At the HSEsol level, La$_\text{i}^{0}$ in trigonal lanthanum iridium telluride (La$_{6}$IrTe$_{2}$) in P31m, no. 157 (27 atoms per supercell) shows an electronic density of states near the Fermi level (within about 0.4 eV) of 0.744 states/eV per atom.
At the r2SCAN+SOC level, hexagonal Zr-Pt-Pd-Al compound Zr$_{2}$PtPdAl$_{2}$ in P-6m2, no. 187 shows an electronic density of states near the Fermi level (within about 0.4 eV) of 0.614 states/eV per atom.
According to hybrid DFT (HSE06), Li substituting for Cu in Ca2CuO3 in Immm (1 in 5) has an electronic density of states near the Fermi level (within about 0.4 eV) of 0.096 states/eV per atom.
At the DFT (r2SCAN) level, tetragonal Al-Ni-Cu compound AlNi$_{6}$Cu in P4/mmm, no. 123 shows an electronic density of states near the Fermi level (within about 0.4 eV) of 0.848 states/eV per atom, a spin polarisation of the electronic states near the Fermi level of -55.62 % and a maximum local spin moment of 0.605 μ_B.
At the hybrid DFT (HSE06) level, tetragonal Au-Ag-In compound AuAgIn in I4mm, no. 107 shows an electronic density of states near the Fermi level (within about 0.4 eV) of 0.285 states/eV per atom.
According to v2-sregTM, Mg6Bi2N in Fm-3m has an electronic density of states near the Fermi level (within about 0.4 eV) of 0.358 states/eV per atom.
According to DFT (r2SCAN), Zr$_\text{Te}^{0}$ in trigonal zirconium aluminum telluride (Zr$_{6}$AlTe$_{2}$) in P31m, no. 157 (27 atoms per supercell) has an electronic density of states near the Fermi level (within about 0.4 eV) of 0.711 states/eV per atom.
At the DFT (r2SCAN) level, a neutral Ga vacancy (4-fold site) in Ba2Zn4Ga3Si in P-4m2 (30-atom cell) shows an electronic density of states near the Fermi level (within about 0.4 eV) of 0.409 states/eV per atom.
At the hybrid DFT (HSE06) level, orthorhombic ordered LaZn$_{2}$Ga$_{0.5}$Al$_{1.5}$ in C222, no. 21 shows an electronic density of states near the Fermi level (within about 0.4 eV) of 0.249 states/eV per atom.
At the SOGGA level, Pb substituting for Ag (site 2 of 3) in Ag5Cu3 in P4/mmm (1 in 20) (remark: doubtful) shows an electronic density of states near the Fermi level (within about 0.4 eV) of 0.313 states/eV per atom.
At the BEEF-vdW level, hexagonal Hf-In compound Hf$_{5}$In in P-62m, no. 189 shows an electronic density of states near the Fermi level (within about 0.4 eV) of 0.834 states/eV per atom.
According to hybrid DFT (HSE06), H$_\text{i}^{0}$ in hexagonal Hf$_{4}$C$_{3}$Sb in P6$_{3}$/mmc, no. 194 (48 atoms per supercell) (remark: doubtful) has an electronic density of states near the Fermi level (within about 0.4 eV) of 0.280 states/eV per atom.
According to DFT (PBEsol), Se$_\text{i}^{0}$ in rhombohedral ordered ScTe$_{0.5}$Se$_{0.5}$ in R-3m, no. 166 (28 atoms per supercell) has an electronic density of states near the Fermi level (within about 0.4 eV) of 0.557 states/eV per atom.
According to DFT (PBEsol), Nb$_\text{Ti}$ (site 2 of 2) in tetragonal ordered Hf$_{0.25}$Zr$_{0.25}$Ti$_{0.5}$N in P4mm, no. 99 (1 out of 8) has an electronic density of states near the Fermi level (within about 0.4 eV) of 0.384 states/eV per atom.
According to DFT (r2SCAN), Ir$_\text{Co}$ in tetragonal barium cobalt zinc nitride (Ba$_{2}$CoZnN) in P4/mmm, no. 123 (1 out of 6) has an electronic density of states near the Fermi level (within about 0.4 eV) of 0.583 states/eV per atom.
At the DFT (PBEsol) level, Sb substituting for P in Y8As4P3S in R-3m (1 in 6) shows an electronic density of states near the Fermi level (within about 0.4 eV) of 0.179 states/eV per atom.